MoNi2Ge2Si4 in C222, at the lattice parameters of Ti2MoGe2Si4 / GGA-PBEsol / density of states within about 0.2 eV of the Fermi level: 0.617 states/eV per atom
Pt6IrMn in I4/mmm, ε_biax = +1.2% in the (001) plane / r²SCAN / lattice constant a: 5.607 Å / lattice constant c: 7.708 Å / density: 19.43 g/cm³ / mean distance to the nearest neighbour: 2.764 Å / shortest distance from Pt to its first shell of neighbours: 2.764 Å / longest distance from Pt to its first shell of neighbours: 2.803 Å
SnCa4Te5 in I4/mmm / GGA-PBEsol / energy of formation: -1.37 eV/atom
AgIn2LaBi2 in P-3m1 / MACE-MPA-0 (machine-learned potential) / elastic constant C11: 53.15 GPa / elastic constant C12: 53.71 GPa / elastic constant C13: 41.84 GPa / elastic constant C33: 59.36 GPa / elastic constant C44: 12.55 GPa
Ni7Fe3 in C2/m / GGA-PBEsol / energy of formation: -0.06 eV/atom
H4NiNBr3 in P63 / PET-OMat-S (machine-learned potential) / lowest optical phonon at the zone centre (negative if imaginary): -68.41 cm⁻¹
TaLa2N3O in Immm / MACE-MPA-0 (machine-learned potential) / shear modulus (Hill average): 83.49 GPa / Young's modulus (Hill average): 216.3 GPa / Poisson's ratio (Hill average): 0.295 / longitudinal speed of sound in a polycrystal: 5.921 km/s / transverse speed of sound in a polycrystal: 3.191 km/s / elastic Debye temperature: 430.5 K
Mo6WTa2 in C2/m, uniaxial [001] strain of -1% / HSE / volume: 15.9 Å³/atom
HgCa2O3 in P-3m1 / GGA-PBEsol / density: 6.587 g/cm³ / mean distance to the nearest neighbour: 2.374 Å / lattice constant a: 3.431 Å / lattice constant c: 8.130 Å / mean distance from the Hg site to its 6 nearest neighbours: 2.446 Å
NaOsOBr4 in C2/m / r2SCAN+D3(BJ) / volume: 23.7 Å³/atom
Ni2Co3Pd2 in C2/m / r²SCAN / net moment: 1.12 μB/atom
IrFeHf2 in P4/mmm / r²SCAN / density of states within about 0.2 eV of the Fermi level: 0.673 states/eV per atom / mean Fermi velocity: 4.263 10⁵ m/s / spin polarisation near the Fermi level: -9.37 % / largest spin moment on one atom: 2.128 μB
C2H3AuClN in P21/m, external pressure of 1.5 GPa / SevenNet-l3i5+D3(BJ) (machine-learned potential) / volume: 12.4 Å³/atom
SnAg2SbBi2 in Cm / PET-MAD-S 1.6 (machine-learned potential) (remark: doubtful: it relaxed to a cell whose proportions differ from the given one's by over 8%) / energy of formation: 0.15 eV/atom
VBaAs2O8 in C2/m, ε_biax = -0.5% in the (001) plane / r²SCAN / lattice constant a: 8.168 Å / lattice constant b: 5.417 Å / lattice constant c: 7.802 Å / density: 4.503 g/cm³ / mean distance to the nearest neighbour: 1.794 Å / shortest distance from V to its first shell of neighbours: 1.864 Å
Cr2CdGeO6 in R3 / GGA-PBEsol / net moment: 0.60 μB/atom